Calculated properties

formula; symmetry; case; functional; remark; formation enthalpy [eV]
tetragonal La2SnGe2; #127; neutral Sn vacancy (V_Sn), pure-element reservoirs, 30-atom supercell; r2SCAN; -; 0.90
monoclinic ordered ZnS0.375Se0.5Te0.125; #6; neutral Zn vacancy (V_Zn) (site 8 of 8), pure-element reservoirs, 32-atom supercell; r2SCAN+D4; doubtful; 3.16
MnPt2Se6; -; neutral Pt vacancy (V_Pt) in a sheet, pure-element reservoirs, 27-atom supercell; r2SCAN+rVV10; doubtful: it includes the strain energy of another functional's geometry; 3.20
hexagonal Ti3InN2; #194; neutral Ti-on-In antisite (Ti_In), pure-element reservoirs, 48-atom supercell; r2SCAN+SOC; doubtful: it includes the strain energy of another functional's geometry; 0.21
Mg2Hf2Zr; I4/mmm; neutral Mg vacancy, 25-atom cell, from the pure elements; MS-B86bl; doubtful: it includes the strain energy of another functional's geometry; 1.43
tetragonal MgScZr; #129; neutral Sc-on-Zr antisite (Sc_Zr), pure-element reservoirs, 24-atom supercell; OFR2; doubtful: it includes the strain energy of another functional's geometry; 0.02
tetragonal ordered Li2S0.5Se0.5; #123; neutral Se-on-S antisite (Se_S), pure-element reservoirs, 48-atom supercell; HSE06; doubtful: it includes the strain energy of another functional's geometry; 0.14
trigonal W3VS7Se; #156; neutral S vacancy (Vac_S) (site 6 of 7), pure-element reservoirs, 36-atom supercell; r2SCAN; doubtful: it includes the strain energy of another functional's geometry; 3.17